According to DFT-LDA, a SnS-type single-layer PbGeSSe (top sublayer Ge + Se, bottom sublayer Pb + S) (relaxed from a polar start) (remark: not checked against measurements) has a lattice parameter (armchair) of 4.118 Å, a zigzag lattice parameter a_zz of 4.015 Å, a thickness between the outermost atomic planes of 2.74 Å, a ferroelectric displacement of the metal atoms in the armchair direction of 0.196 Å, an in-plane dipole moment per unit area (2D polarization) of 199 pC/m and a vacuum-to-vacuum electrostatic potential step (top minus bottom) of -1.065 V.
At the r2SCAN meta-GGA level, an O atom (bonded to 2 Ga and 1 Zn; 3.21 Å from the defect) at an O vacancy (charge 0; the missing O was bonded to 3 Ga; nearest metals Ga at 1.5 Å, Ga at 1.6 Å, Ga at 2.8 Å, Ga at 3.1 Å and Ga at 3.7 Å) in amorphous Ga-Zn oxide (Ga:Zn = 5:1) (remark: not checked against measurements; a learned potential made the glass; with the core hole its sign may differ) shows an initial-state O 1s core-level binding energy shift relative to the O average in the defect-free film of 0.11 eV and an initial-state O 1s core-level shift (CLS) from the same atom's binding energy in the pristine structure of -0.13 eV.
According to r2SCAN on HSE06 geometries, the Hf–Hf complex (Hf_{Al}–Hf_{Al}) in AlN (aluminum nitride) (charge +1, spin 1/2, about Cs symmetry, nucleus: Al with 4 N at 1.86 to 1.90 Å, 3.15 Å from the atom with the most spin, mean of 2 alike) (remark: the isotropic part lacks core polarization) has an a_iso(²⁷Al) of 16.2 MHz and an axial part b of the aluminum-27 hyperfine interaction (A∥ = A_iso + 2b) of 0.89 MHz.
According to HSE06 band edges on the r2SCAN+rVV10 line-up, a wurtzite Al0.86B0.14N(0001) capacitor with short-circuited W(111) electrodes (8 cation planes thick, ordered alloy with zigzag chains of the rarer cation, bcc W strained to fit the film, abrupt single-domain model) (remark: this method missed its lab check) has an E_C − E_F at the interface that the polarisation points away from of 3.14 eV, an electron Schottky barrier height with polarization pointing toward the interface of 2.40 eV, a hole injection barrier at the electrode from which the polarization points away of 2.69 eV and a Schottky barrier for holes Φ_Bp (P toward the contact) of 3.43 eV.
At the ωB97M-V/SMD//B3LYP-D4 with no outer waters level, the aqueous conversion of [As(C2O4)(OH)2]⁻ (seesaw, singlet, ligand bound by 2 carboxyl O) to [AsO(C2O4)]⁻ (trigonal pyramidal, singlet, ligand bound by 2 carboxyl O) (balanced by liquid water; ligand, in any protonation state: oxalate) (remark: not checked against measurements) shows a standard free energy change ΔG° at 25 °C of 13.0 kJ/mol.
At the r2SCAN ΔSCF level, a Ga atom (with a share of the trapped electrons; neighbours O at 1.88, 1.89 and 1.93 Å; nearest metal Zn at 2.51 Å; 1.76 Å from the defect) at an O vacancy (charge 0; the missing O was bonded to 2 In and 1 Ga; nearest metals Zn at 1.5 Å, Ga at 1.8 Å, In at 2.2 Å, In at 2.4 Å and In at 3.7 Å) in amorphous mixed oxide of indium, gallium and zinc in the atomic proportions 1:2:1 (remark: not checked against measurements; a learned potential made the glass) shows a gallium 2p core-level binding energy minus its mean value in the film without defects of -0.24 eV.
According to RPBE//rev-vdW-DF2, an OH adlayer on the Al/Cu-terminated (101) surface of θ-CuAl2 (1.41 nm² cell) (remark: not checked against measurements; the surface itself rearranges) has an average formation energy per adsorbate at a coverage of 8.5 nm⁻², relative to gas-phase H2O and H2 of -0.90 eV.
At the HSE06 hybrid DFT level, wurtzite-type GaN with beryllium substituted on 12.5% and germanium on 12.5% of the cation sites (stress-free, one quasi-random Ga36Be6Ge6N48 cell, single domain) (remark: not checked against measurements) shows an elastic modulus C11 of 371 GPa, an elastic modulus C12 of 127 GPa, an elastic modulus C13 of 93 GPa, an elastic modulus C33 of 391 GPa and an elastic modulus C44 of 104 GPa.
At the LAK on r2SCAN geometries level, AlSb (F-43m) with Te on 3.12% of the Sb sites (5.4×10²⁰ cm⁻³) (periodic array of neutral dopants, at the undoped r2SCAN+rVV10 lattice, no spin-orbit coupling) (remark: not checked against measurements) shows a VBM shift upon doping, with host-core alignment of -0.057 eV, a spectral weight retained by the valence band edge of 99 %, a fraction of the valence band edge state on tellurium of 1.3 %, an energy shift of the bottom of the conduction band on doping, with the cores of the host atoms lined up of -0.052 eV, a Bloch spectral weight of the CB edge of 94 % and a Te character of the CBM of 4.5 %.
At the ωB97X-D3(BJ) level, the gas-phase conversion of SiH2I2 to SiH2INHN(CH3)2 via protonolysis by (CH3)2NNH2 with release of HI shows a R_Si–I (reacting bond in reactant 1) of 2.41 Å, a Mayer bond index for the Si-I bond that reacts in the first reactant of 1.18, a q(Si) (Hirshfeld, reactant 1) of 0.24 e, a d(H–N) of the reacting bond in the second reactant of 1.01 Å and a Mayer bond order of the reacting H-N bond in the second reactant of 0.99.
At the binary-encounter-Bethe (BEB) theory on Hartree-Fock orbitals with an ωB97M-V threshold level, gaseous GaH2(OMe) (name: dihydrido(methoxo)gallium) (remark: not checked against measurements) shows a k_iz (Maxwellian, T_e = 2 eV) of 1.5e-16 m³/s, a k_iz (Maxwellian, T_e = 3 eV) of 1.3e-15 m³/s and a k_iz (Maxwellian, T_e = 5 eV) of 9.3e-15 m³/s.
At the r2SCAN+rVV10 level, Cl-modified α-quartz SiO2(0001) with Cl in place of 9.7 OH per nm², on a surface of 9.7 geminal silanols per nm² (1.44 nm² cell) (remark: a rebuilt layer, which a real surface needn't reach) shows a vacuum potential energy step change from the unmodified surface, relative to the deep-slab potential of 0.46 eV.
According to PBEsol ΔSCF on r2SCAN+rVV10 geometries, a Si atom (in C4H12NSi; bonded to 2 H and N, and to Ge of the surface) of the adsorbed product of the step Ge-H* + SiH2(NEt2)2 → Ge-SiH2(NEt2)* + HNEt2 on 2×1-reconstructed Ge(100) slab with both atoms of every dimer singly H-terminated (coverage 0.78 per nm²) (remark: its lab check passed, but had no case like this; the product may have lower forms) has a binding energy E_b of the silicon 2p3/2 level with respect to the vacuum level of the surface without adsorbates (calibrated to one measured line) of 104.91 eV.
At the PBEsol on r2SCAN geometries level, Ti dissolved in Mo3Si (molybdenum silicide) [Pm-3n] (rich limits set by the pure elements or spontaneous vacancies, ignoring other compounds) (remark: the same calculation in r2SCAN missed its lab check) shows a Q (V_Mo mechanism, equilibrium, Mo-rich, from the most stable site) of 5.55 eV and a Si-rich equilibrium activation enthalpy of diffusion via V_Mo, with its most stable site as the zero of energy of 5.05 eV.
According to optB88-vdW//rev-vdW-DF2, the surface reaction CH3NCCH2* → CH2CNCH2* + H* over η2-CuAl(001) (Al/Cu termination, b < c < a setting) (remark: the same calculation in rev-vdW-DF2 missed its lab check; the barrier may be too low, as DFT didn't follow the whole path) has a reaction barrier measured from the adsorbed reactant of 1.55 eV and an E_TS − E(gas-phase reactant) of -1.36 eV.
At the DLPNO-CCSD(T)/CBS//B3LYP-D4 plus ωB97M-V/SMD solvation level, the aqueous-phase attack of the OH⁻ ion that cleaves the Si–N bond of SiF3-N(SiH3)2 (a cluster representing silicon nitride) (2 further explicit waters, etchant at 1 mol/L, associative path) (remark: this method missed its lab check; the change with temperature is unreliable; ωB97M-V's Si-N barriers are far below those from measured etch rates) shows a log10 of the Eyring rate constant per bond (s⁻¹) at 80 °C and 1 M etchant of 0.5.